DFT results

PBEsol on HSE06 geometries predicts that Ni_Hf in monoclinic HfO2 (P21/c, #14) (charge -1, spin 1/2, about C1 symmetry, nucleus: Ni with 6 O at 1.86 to 2.22 Å, part of the defect and with the most spin) (remark: transition-metal guests' couplings missed their lab check; the ground state is unsure; the orbital term is left out, and may be large) has an axial nickel-61 hyperfine coupling constant b (convention A∥ = a + 2b) of -64.5 MHz. DD-PBE0 on HSE06 geometries predicts that Ni on Si's site in diamond cubic Si (Fd-3m) (charge +1, spin 1/2, about C3v symmetry, nucleus: Ni with 4 Si at 2.28 to 2.29 Å, part of the defect and with the most spin) (remark: transition-metal guests' couplings missed their lab check; sensitive to the k-mesh; rough, as it's sensitive to the k-mesh; the orbital term is left out, and may be large) has an axial nickel-61 hyperfine coupling constant b (convention A∥ = a + 2b) of -26.1 MHz. DFT-HSE06 predicts that interstitial Ni in wurtzite GaN (P63mc) (charge +1, spin 1/2, about Cs symmetry, nucleus: Ni with 3 N at 1.92 to 1.98 Å and 6 Ga at 2.31 to 2.46 Å, part of the defect and with the most spin) (remark: transition-metal guests' couplings missed their lab check; the orbital term is left out, and may be large) has an axial nickel-61 hyperfine coupling constant b (convention A∥ = a + 2b) of 81.8 MHz.